{"compound": "Li1 Pt1", "space_group": "P-6m2, hexagonal", "system": "geometry optimized at the r²SCAN level", "method": "r2SCAN + Boltzmann transport with a constant relaxation time", "remark": "this method missed its lab check on Hall coefficients for a constant mean free path; the mean Hall coefficient's sign depends on the scattering that is assumed; so anisotropic that a polycrystal's value can lie far from the mean", "ordinary weak-field Hall coefficient at 295 K (negative if electron-like) (field along a) [×10⁻¹⁰ m³/C]": -0.654, "ordinary weak-field Hall coefficient at 295 K (negative if electron-like) (field along c) [×10⁻¹⁰ m³/C]": 2.17, "ordinary weak-field Hall coefficient at 295 K (negative if electron-like) (averaged over directions) [×10⁻¹⁰ m³/C]": 0.288}